Q: What does r2SCAN give for Si4As3NO2 (P1) (remark: doubtful: the cell and its end members may not have kept one structure)?
A: The ΔH_mix relative to Si2N2O (Cmc21) and Si2As2O (Cmc21) is 116.0 meV/atom.